First-principles data

With r2SCAN meta-GGA, we obtain for an In atom (neighbours O at 2.14, 2.17, 2.18, 2.22, 2.28 and 2.36 Å; nearest metal Zn at 3.12 Å; 5.7 Å from the defect) at an O vacancy (charge +1; the missing O was bonded to 3 In and 1 Ga; nearest metals In at 2.0 Å, In at 2.1 Å, In at 2.4 Å, Ga at 2.4 Å and Ga at 2.9 Å) in amorphous InGaZnO4 (remark: not checked against measurements; a learned potential made the glass; this method's Ga and In couplings were 30 to 70% too small in two measured radicals; the isotropic part lacks core polarization; this form is never the stable one in HSE06) a ¹¹⁵In isotropic hyperfine coupling constant of 89.2 MHz, an A_min(¹¹⁵In) (hyperfine principal value of smallest magnitude) of 86.1 MHz, a ¹¹⁵In hyperfine coupling tensor principal component (intermediate in magnitude) of 86.4 MHz and a strongest principal hyperfine coupling to the indium-115 nucleus of 95.0 MHz.